With optB88-vdW//rev-vdW-DF2, we obtain for C2H5 on Cp-precovered Ru(0001) (1.9 Cp/nm²) (in-plane cell area 1.59 nm²) (remark: the same calculation in rev-vdW-DF2 missed its lab check on clean surfaces; the clean surface's cell may differ in width) a weakening of adsorption relative to the clean surface (positive if weaker) of 0.22 eV.
With RPBE//rev-vdW-DF2, we obtain for Mo(C6H6)2 adsorbed on NH-precovered Mo(321) with 10.8 NH per nm² (in-plane cell area 1.67 nm²) (remark: the same calculation in rev-vdW-DF2 missed its lab check on clean surfaces; an adsorbed state may be short-lived; it may split as it lands; an adsorbate's ring lies on the surface, and has nearly left its metal; it binds differently on the clean surface) a weakening of adsorption relative to the clean surface (positive if weaker) of 2.97 eV.
With RPBE//rev-vdW-DF2, we obtain for Rh(C2H4)2(acac) adsorbed on the (111) facet of rhodium precovered with 10.2 H per square nanometre (1.57 nm² cell, acac: acetylacetonate) (remark: the same calculation in rev-vdW-DF2 missed its lab check on clean surfaces; it may split as it lands) a weakening of adsorption relative to the clean surface (positive if weaker) of 0.37 eV.
Calculations on Si2H6 on Si-terminated NbSi2(10-12) with 13.7 preadsorbed Si atoms per nm² (in-plane cell area 1.53 nm²) with rev-vdW-DF2 (remark: this method missed its lab check on clean surfaces; an adsorbed state may be short-lived; it may split as it lands; the layer has a lower arrangement that the search missed; it binds differently on the clean surface) yield a weakening of adsorption relative to the clean surface (positive if weaker) of 0.53 eV.